RPBE gives interstitial F solute at the symmetric tilt grain boundary of C11b WSi2 with boundary plane (103) and tilt axis [010] (area per solute atom of 1.00 nm²) (remark: not checked against measurements) a segregation energy of the most favorable segregation site, with respect to an interstitial site in bulk WSi2 (negative for binding) of -1.74 eV.